Simulation summary

Formula, Symmetry, Case, Theory, Remark, Result
cubic W, No. 229, "unsupported Ø 0.61 nm nanowire with [111] axial orientation, made, 5-atom repeat unit, axial transport at 300 K", PBEsol on rescaled r²SCAN geometries, not checked against measurements, ballistic conductance 6.12 G₀; G_ballistic/A 1.65 ×10¹⁵ S/m²; ballistic conductance per unit area relative to bulk 1.73; ratio of electrical conductivity to that of the bulk for a common constant relaxation time 1.04
Rh(Me-amd)(CO)2 adsorbed on Al/Rh-terminated RhAl(110), -, "Me-amd: N,N'-dimethylacetamidinate", rev-vdW-DF2, this method missed its lab check on binding energies, free energy of adsorption with harmonic vibrational contributions at 200 °C and 10 Pa -1.43 eV; free energy of adsorption with harmonic vibrational contributions at 300 °C and 10 Pa -1.10 eV; free energy of adsorption with harmonic vibrational contributions at 400 °C and 10 Pa -0.78 eV
Ge–Si bond cleavage in Ge(SiH3)(OH)2-SiH3 (a cluster model of SiGe) by HF2⁻ in aqueous solution, -, "no further explicit waters, etchant at 1 mol/L, associative path", PBE0-D3(BJ)/SMD//B3LYP-D4, "this method missed its lab check; with so few waters the separated reactants lie too high, so the etchant seems too reactive; ωB97M-V's barriers for Ge and SiGe are far above those from measured etch rates", "Gibbs free energy barrier at 25 °C (largest rise from the reactants or any preceding minimum) 120.0 kJ mol⁻¹; log10 k (Eyring, per bond, k in s⁻¹, 25 °C, 1 M etchant) -8.2"
N_O substitutional defect in an W(110)/amorphous Al2O3/W(110) metal-insulator-metal stack, -, "distance to the outermost electrode plane 1.4 Å, interface 1, neighbours: 1 Al, 3 W, sheet density 8.8×10¹³ cm⁻²", r²SCAN, one site in one model, "length of the shortest bond formed by the N atom, with Al 2.05 Å"
gaseous Co(Me-amd)2, -, "10 Pa in 100 Pa of N2, Me-amd: N,N'-dimethylacetamidinate", unimolecular rate theory on ωB97M-V//PBE0-D3(BJ), this method missed its lab check on main-group rates; a ground state's spin is unsure, "upper-limit log10 k_tot (k_tot in s⁻¹), single-step unimolecular dissociation, all channels, 100 °C -16.8; upper-limit log10 k_tot (k_tot in s⁻¹), single-step unimolecular dissociation, all channels, 200 °C -9.0; upper-limit log10 k_tot (k_tot in s⁻¹), single-step unimolecular dissociation, all channels, 300 °C -3.9; upper-limit log10 k_tot (k_tot in s⁻¹), single-step unimolecular dissociation, all channels, 400 °C -0.4; temperature at which the maximum estimate of the total one-step unimolecular dissociation rate reaches 0.01 s⁻¹ 350 °C"
a shorted capacitor of polar (Pca21) ZrO2 (111) between Ru(0001) electrodes, -, "4 cation planes thick, hcp Ru strained to fit the film, abrupt single-domain model, polarization counted from cubic fluorite, planes counted from the interface that the polarization points away from", r²SCAN+rVV10, not checked against measurements, PDOS of cation plane 1 at the Fermi level 0.087 per eV per cation; PDOS of cation plane 2 at the Fermi level 0.0049 per eV per cation; PDOS of cation plane 3 at the Fermi level 0.0059 per eV per cation; PDOS of cation plane 4 at the Fermi level 0.11 per eV per cation
AlH adsorbate on Pt(111), -, -, r²SCAN+rVV10//rev-vdW-DF2, the same calculation in rev-vdW-DF2 missed its lab check, energy of formation from Al(s) and H2(g) -2.21 eV
gaseous BOCl2, -, name: dichlorooxoboron, ωB97M-V//ωB97X-D3(BJ), -, ΔE for anion relaxation from the neutral equilibrium structure -0.60 eV
"isolated K atom on defective free-standing ML 1H-MoS2 (one V_S, upper S sublayer)", -, "in its adsorbed configuration, reached from the upper face", r²SCAN+rVV10, -, Bader partial charge of potassium 0.88 e; Hirshfeld spin moment of K 0.01 Bohr magnetons; M_tot 1 Bohr magnetons; shortest K-S distance 3.43 Å; shortest K-Mo distance 3.72 Å
gas-phase reaction SiMe3(OH) → SiMe2(OH) + Me, -, -, ωB97M(2)//PBE0-D3(BJ), -, BDE_298 396.6 kJ mol⁻¹
gas-phase reaction SiMe3(OtBu) → SiMe2(OtBu) + Me, -, -, a collision-limit estimate on ωB97M(2)//PBE0-D3(BJ), not checked against measurements, log10 of an upper bound on the high-pressure rate constant in s⁻¹ at 200 °C -24.6; log10 of an upper bound on the high-pressure rate constant in s⁻¹ at 300 °C -17.0; log10 of an upper bound on the high-pressure rate constant in s⁻¹ at 400 °C -11.7
diamond cubic Si, -, "erbium at a substitutional site, charge state -1, off-center Er, free-carrier scattering neglected", r²SCAN + T-matrix and Boltzmann transport, "this method missed its lab check on dopants that give free carriers; rough, as an atom is too loosely held to be harmonic", "phononic thermal conductivity at 300 K with 1 × 10¹⁷ defects per cubic centimeter 156 W m⁻¹ K⁻¹; κph (T = 300 K, n_def = 1 × 10¹⁸ cm⁻³) 138 W m⁻¹ K⁻¹; lattice thermal conductivity κl (300 K, 1e19 defects/cm³) 95.1 W m⁻¹ K⁻¹; 300 K lattice thermal conductivity at a defect density of 1E20 cm-3 34.3 W m⁻¹ K⁻¹"
"HfCp2Me2 adsorbed on Mo(110), with half a layer of O in threefold hollows (2×1)", -, "coverage 0.89 per nm², intact", r²SCAN+rVV10, "at best metastable, as a reacted form is lower in r2SCAN+rVV10", deformation energy of the substrate 0.15 eV; E_def(adsorbate) 1.34 eV; interaction energy of the deformed adsorbate and surface -2.87 eV; change in nonlocal dispersion energy on adsorption -0.78 eV
amorphous In-Ga-Zn oxide (In:Ga:Zn = 1:3:2), -, "O atom (neighbours Zn at 1.96 Å (which has 4 O), Ga at 1.98 Å (6 O), In at 2.19 Å (5 O), Zn at 2.28 Å (5 O)), defect-free, quenched sample 1, 1 eV broadening, energy scale calibrated to ZnO's measured peak", r²SCAN with half a core hole, such values missed their lab check; a learned potential made the glass, "onset energy of the oxygen K-edge NEXAFS spectrum at the 0.25 Mb level 531.86 eV; E_centroid (O K-edge XAS, 528–548 eV) 538.76 eV; location of the 1st of 3 maxima in the O K-edge absorption cross-section 535.0 eV; O K-edge absorption peak energy (2nd of 3 peaks) 537.7 eV; E_peak (O K-edge absorption, peak 3 of 3) 539.7 eV"
the gas-phase dissociative electron attachment e⁻ + CuH2 → CuH + H⁻, -, -, PBE0-D3(BJ)//ωB97X-D3(BJ), not checked against measurements, thermochemical threshold Eth(0 K) 0.74 eV
gas-phase reaction Mo(MeCp)(CO)(NO) + B(OH)(OSiH3)2 → MoH(OB(OSiH3)2)(MeCp)(CO)(NO), -, second reactant: a molecular model of boron's hydroxyl; surface modeled: silica, ωB97X-D3(BJ), -, r(H···O) in the product (cleaved bond) 3.53 Å; product Mayer bond order for the broken hydrogen–oxygen bond 0.00; newly formed Mo–H bond distance in the product 1.69 Å; Mayer bond index for the Mo-H bond formed in the product 0.77; newly formed Mo–O bond distance in the product 2.05 Å; Mayer bond index for the Mo-O bond formed in the product 0.60